Simulation summary

MnGe2 (space group I4/mcm), (100) surface, d_slab = 11.7 Å
functional: MACE-MPA-0 (machine-learned potential)
surface energy: 1.10 J/m²

TaCoAl2 (space group P4/mmm), (110) surface, d_slab = 10.0 Å
functional: PBEsol
surface energy: 2.37 J/m²